With DFT-PBEsol, we obtain for Sn_Ge-Li_i in alpha-Ge (at the measured lattice, charge +1, C2v symmetry, local vibrational mode: the 2nd highest of 3) a harmonic wavenumber for a supercell of 64 lattice sites with single-k-point sampling of 356 cm^-1.

With r²SCAN+rVV10, we obtain for a slab model of the orthorhombic Pca21 ZrO2 (011) surface (free-standing, 12 cation layers) (polar axis [001], coverage of 3 H2O per 38 Å² on each face, with 1 H⁺ per 38 Å² shifted from the positive face to the negative face) (remark: not checked against measurements; some molecules are loosely bound and turn easily; sensitive to the arrangement of H; the k-mesh can miss a band edge) an electron affinity (EA) based on the bulk conduction band edge, on the face with positive polarisation charge of 1.68 eV and an electron affinity χ of the negatively poled surface, referenced to the bulk conduction band minimum of 2.25 eV.

With DFT-PBEsol, we obtain for the band of the Si-O stretch of O bonded to Ru and Si (one mode per cell) at the reacting site before the step O-H* + O-Ru(C5H5)* → (O)2Ru* + CpH (earlier: RuCp2 binds at O-H and loses Cp as CpH) on amorphous SiO2 with a surface OH density of 4.1 nm⁻² (1.5 nm² supercell) (remark: not checked against measurements; one small patch, and a learned potential made the glass; rough, from few k-points) an infrared band strength per cell, summed over the two in-plane axes of 130 km/mol.

Calculations on Hf_Si in beta-Si3N4 [No. 176] (charge state -2, free-carrier scattering neglected, defect concentration 1 × 10²⁰ cm⁻³) with r²SCAN + T-matrix and Boltzmann transport (remark: this method missed its lab check on dopants that give free carriers; the defect's scattering is probably a little low; this method makes the pure crystal's conductivity far too high) yield a mean defect scattering rate of 2 THz phonons of 12 ns⁻¹, a mean defect scattering rate of 3 THz phonons of 370 ns⁻¹, a mean defect scattering rate of 4 THz phonons of 390 ns⁻¹, a mean defect scattering rate of 6 THz phonons of 260 ns⁻¹, a mean defect scattering rate of 8 THz phonons of 220 ns⁻¹ and a mean defect scattering rate of 12 THz phonons of 200 ns⁻¹.